| crystal | case | functional | remark | result |
|---|---|---|---|---|
| interstitial O near the interface of amorphous Al2O3 on amorphous InGaZnO4 | 0.8 Å into the amorphous InGaZnO4 from interface 1, bonded to 1 O at charge +2, bonded to 1 Al + 1 Ga + 1 Zn at charge -2 | TASK | one site in one model; the glass itself may hold the carrier; the same calculation in HSE06 missed its lab check | +2/+1 CTL referenced to the VBM of amorphous InGaZnO4 0.49 eV |
| an O vacancy near the interface of amorphous SiO2 on amorphous InGaZnO4 (model 2) | 4.4 Å into the amorphous SiO2 from interface 2, at a site bonded to 2 Si | HISS | one site in one model; a metastable level in HSE06; the same calculation in HSE06 missed its lab check | +2/+1 CTL referenced to the VBM of amorphous InGaZnO4 3.22 eV; +1/0 CTL referenced to the VBM of amorphous InGaZnO4 1.00 eV |